First-principles data

formula & symmetry & system & functional & remark & ²⁹Si isotropic hf coupling (Axx + Ayy + Azz)/3 [MHz] & anisotropic HF interaction constant b for ²⁹Si (defined by A∥ = a + 2b) [MHz] \\
\hline
3C-SiC & F-43m & Sc on Si's site, 3C polytype, charge 0, spin 1/2, about C3v symmetry, nucleus: Si with 4 C at 1.88 to 1.89 Å, 3.3 Å from the atom with the most spin, mean of 3 alike & HSE06 & the isotropic part lacks core polarization & 2.63 & -0.38 \\